DFT results

When a sheet of NbMoS4 is calculated with GGA-PBE, the E_vac − EF is 6.08 eV.